Task: estimate the r2SCAN+rVV10 result for Pb-site Ti (Ti_Pb) in rock salt lead(II) selenide (Fm-3m, No. 225) (remark: this charge state isn't settled).
Answer: distance from the Ti atom to its nearest neighbour, Se (charge +2) 2.61 Å, displacement of the Ti atom from the lattice site (charge +2) 0.02 Å, distance from the Ti atom to its nearest neighbour, Se (charge +1) 2.66 Å and displacement of the Ti atom from the lattice site (charge +1) 0.01 Å